Q: What does rev-vdW-DF2 give for an ordered monolayer of the carboxylic acid C12H24O2 (R-COOH → RCOO* + ½ H2, R = undecyl) on clean Ag(111) (5.56 molecules/nm², 2 per cell) (remark: this kind of calculation missed its lab check; such tilts were far too large)?
A: The mean polar angle of the tail axes w.r.t. the surface normal is 25.5 deg.

Q: What does rev-vdW-DF2 give for an ordered monolayer of the carboxylic acid C7H5F9O2 (R-COOH → RCOO* + H*, R = 1H,1H,2H,2H-perfluorohexyl, H* on a surface anion) on bare GaN(10-10) (2.43 molecules per nm², 2 per cell) (remark: this kind of calculation missed its lab check; such tilts were far too large)?
A: The mean polar angle of the tail axes w.r.t. the surface normal is 63 deg.

Task: estimate the rev-vdW-DF2 result for an ordered monolayer of the thiol C4H10S (R-SH → RS* + H*, R = butyl, H* on a surface anion) on pristine m-ZrO<sub>2</sub>(001) (2.48 molecules/nm², 2 per cell) (remark: this kind of calculation missed its lab check; such tilts were far too large).
Answer: mean polar angle of the tail axes w.r.t. the surface normal 60.5 deg

Q: What does rev-vdW-DF2 give for an ordered monolayer of the thiol C18H38S (R-SH → RS* + H*, R = octadecyl, H* on a surface anion) on bare hexagonal La<sub>2</sub>O<sub>3</sub>(0001) (3.74 molecules/nm², 2 per cell) (remark: this kind of calculation missed its lab check; such tilts were far too large; includes a rearrangement of the surface)?
A: The mean polar angle of the tail axes w.r.t. the surface normal is 47.5 deg.

Q: What does rev-vdW-DF2 give for an ordered monolayer of the thiol C11H22S (R-SH → RS* + H*, R = undec-10-enyl, H* on a surface anion) on uncovered (10-10) surface of hexagonal wurtzite-type ZnO (3.98 molecules/nm², 2 per cell) (remark: this kind of calculation missed its lab check; such tilts were far too large)?
A: The mean polar angle of the tail axes w.r.t. the surface normal is 45 deg.

Q: What does rev-vdW-DF2 give for an ordered monolayer of the carboxylic acid C11H5F17O2 (R-COOH → RCOO* + ½ H2, R = 1H,1H,2H,2H-perfluorodecyl) on clean Cu(110) (3.72 molecules/nm², 2 per cell) (remark: this kind of calculation missed its lab check; such tilts were far too large)?
A: The mean polar angle of the tail axes w.r.t. the surface normal is 25.5 deg.

Q: What does rev-vdW-DF2 give for an ordered monolayer of the thiol C8H18S (R-SH → RS* + H*, R = octyl, H* on a surface anion) on bare (1-102)-oriented α-Al<sub>2</sub>O<sub>3</sub> substrate (2.74 molecules/nm², 2 per cell) (remark: this kind of calculation missed its lab check; such tilts were far too large)?
A: The mean polar angle of the tail axes w.r.t. the surface normal is 63.5 deg.

Task: estimate the rev-vdW-DF2 result for an ordered monolayer of the phosphonic acid C12H27O3P (R-PO(OH)2 → RPO3H* + ½ H2, R = dodecyl) on bare TiC(100) (4.29 molecules per nm², 2 per cell) (remark: this kind of calculation missed its lab check; such tilts were far too large).
Answer: mean polar angle of the tail axes w.r.t. the surface normal 40.5 deg

Q: What does rev-vdW-DF2 give for an ordered monolayer of C6H6O (R-OH → RO* + H*, R = phenyl, H* on a surface anion) on bare anatase TiO<sub>2</sub>(101) slab (3.45 molecules/nm², 2 per cell) (remark: this kind of calculation missed its lab check; such tilts were far too large)?
A: The mean polar angle of the tail axes w.r.t. the surface normal is 37.5 deg.

Q: What does rev-vdW-DF2 give for an ordered monolayer of the phosphonic acid C18H39O3P (R-PO(OH)2 → RPO3H* + H*, R = octadecyl, H* on a surface anion) on pristine (110) surface of rutile GeO<sub>2</sub> (4.2 molecules/nm², 3 per cell) (remark: this kind of calculation missed its lab check; sensitive to the slab's thickness; such tilts were far too large; not every molecule is bonded to the surface; protons moved, so the layer isn't quite the equation's product)?
A: The mean polar angle of the tail axes w.r.t. the surface normal is 41.3 deg.

Q: What does rev-vdW-DF2 give for an ordered monolayer of the aminosilane C10H12F5NSi (O-H* + R-SiMe2(NMe2) → O-SiMe2R* + HNMe2, R = pentafluorophenyl) on hydroxylated (0001) surface of α-quartz SiO<sub>2</sub> (geminal silanols, 9.7 OH/nm²) (3.25 molecules/nm², 2 per cell) (remark: this kind of calculation missed its lab check; such tilts were far too large; includes a rearrangement of the surface)?
A: The mean polar angle of the tail axes w.r.t. the surface normal is 27 deg.

Task: estimate the rev-vdW-DF2 result for an ordered monolayer of the phosphonic acid C18H39O3P (R-PO(OH)2 → RPO3H* + ½ H2, R = octadecyl) on bare TiN(100) (4.48 molecules per nm², 2 per cell) (remark: this kind of calculation missed its lab check; such tilts were far too large).
Answer: mean polar angle of the tail axes w.r.t. the surface normal 40 deg

Task: estimate the rev-vdW-DF2 result for an ordered monolayer of the thiol C6HF5S (R-SH → RS* + ½ H2, R = pentafluorophenyl) on clean Ni(111) (3.21 molecules/nm², 2 per cell) (remark: this kind of calculation missed its lab check; such tilts were far too large).
Answer: mean polar angle of the tail axes w.r.t. the surface normal 44 deg

Q: What does rev-vdW-DF2 give for an ordered monolayer of the carboxylic acid C12H24O3 (R-COOH → RCOO* + ½ H2, R = 11-hydroxyundecyl) on clean Pt(111) (4.28 molecules/nm², 2 per cell) (remark: this kind of calculation missed its lab check; such tilts were far too large)?
A: The mean polar angle of the tail axes w.r.t. the surface normal is 44 deg.

Q: What does rev-vdW-DF2 give for an ordered monolayer of the thiol C10H5F17S (R-SH → RS* + ½ H2, R = 1H,1H,2H,2H-perfluorodecyl) on unmodified NiAl (110) surface (2.47 molecules/nm², 2 per cell) (remark: this kind of calculation missed its lab check; such tilts were far too large)?
A: The mean polar angle of the tail axes w.r.t. the surface normal is 52.5 deg.

Q: What does rev-vdW-DF2 give for an ordered monolayer of the carboxylic acid C7HF5O2 (R-COOH → RCOO* + ½ H2, R = pentafluorophenyl) on bare RuAl(110) (3.19 molecules per nm², 2 per cell) (remark: this kind of calculation missed its lab check; r2SCAN+rVV10's magnetism here may be an artefact; such tilts were far too large)?
A: The mean polar angle of the tail axes w.r.t. the surface normal is 3.5 deg.

Q: What does rev-vdW-DF2 give for an ordered monolayer of the thiol C8H18S (R-SH → RS* + ½ H2, R = octyl) on uncoated W<sub>2</sub>N(001) in the tetragonal β-Mo<sub>2</sub>N structure type (3.64 molecules/nm², 2 per cell) (remark: this kind of calculation missed its lab check; such tilts were far too large)?
A: The mean polar angle of the tail axes w.r.t. the surface normal is 50 deg.

Task: estimate the rev-vdW-DF2 result for an ordered monolayer of the thiol C7H8S (R-SH → RS* + ½ H2, R = benzyl) on clean Ta(110) (4.35 molecules/nm², 2 per cell) (remark: this kind of calculation missed its lab check; such tilts were far too large; a packing with broken molecules is lower, so the layer may not last).
Answer: mean polar angle of the tail axes w.r.t. the surface normal 45.5 deg

Q: What does rev-vdW-DF2 give for an ordered monolayer of the carboxylic acid C13H10O2 (R-COOH → RCOO* + H*, R = biphenyl-4-yl, H* on a surface anion) on unmodified AlN (10-10) surface (4.32 molecules/nm², 2 per cell) (remark: this kind of calculation missed its lab check; such tilts were far too large)?
A: The mean polar angle of the tail axes w.r.t. the surface normal is 27 deg.

Q: What does rev-vdW-DF2 give for an ordered monolayer of the carboxylic acid C7H6O2 (R-COOH → RCOO* + H*, R = phenyl, H* on a surface anion) on uncovered β-Ga<sub>2</sub>O<sub>3</sub> (010) surface (2.91 molecules/nm², 2 per cell) (remark: this kind of calculation missed its lab check; such tilts were far too large)?
A: The mean polar angle of the tail axes w.r.t. the surface normal is 15.5 deg.

Q: What does rev-vdW-DF2 give for an ordered monolayer of the carboxylic acid C11H5F17O2 (R-COOH → RCOO* + ½ H2, R = 1H,1H,2H,2H-perfluorodecyl) on clean Ir(111) (3.14 molecules/nm², 2 per cell) (remark: this kind of calculation missed its lab check; such tilts were far too large)?
A: The mean polar angle of the tail axes w.r.t. the surface normal is 41 deg.

Task: estimate the rev-vdW-DF2 result for an ordered monolayer of C6H6O (R-OH → RO* + ½ H2, R = phenyl) on clean Rh(111) (4.02 molecules/nm², 2 per cell) (remark: this kind of calculation missed its lab check; such tilts were far too large; a ring has leant over, and binds through its carbons).
Answer: mean polar angle of the tail axes w.r.t. the surface normal 59.5 deg

Q: What does rev-vdW-DF2 give for an ordered monolayer of the carboxylic acid C7H5F9O2 (R-COOH → RCOO* + H*, R = 1H,1H,2H,2H-perfluorohexyl, H* on a surface anion) on bare rutile SnO2(110) (3.11 molecules per nm², 2 per cell) (remark: this kind of calculation missed its lab check; sensitive to the slab's thickness; such tilts were far too large)?
A: The mean polar angle of the tail axes w.r.t. the surface normal is 48.5 deg.

Task: estimate the rev-vdW-DF2 result for an ordered monolayer of the carboxylic acid C5H10O2 (R-COOH → RCOO* + ½ H2, R = butyl) on clean Ti(0001) (5.39 molecules/nm², 2 per cell) (remark: this kind of calculation missed its lab check; r2SCAN+rVV10's magnetism here may be an artefact; such tilts were far too large; a carboxylate has bent over, and binds through its carbon too; without spin, though the layer may be magnetic).
Answer: mean polar angle of the tail axes w.r.t. the surface normal 37 deg

Task: estimate the rev-vdW-DF2 result for an ordered monolayer of the phosphonic acid C8H19O3P (R-PO(OH)2 → RPO3H* + ½ H2, R = octyl) on clean Ru(10-10) (3.49 molecules/nm², 2 per cell) (remark: this kind of calculation missed its lab check; such tilts were far too large).
Answer: mean polar angle of the tail axes w.r.t. the surface normal 54 deg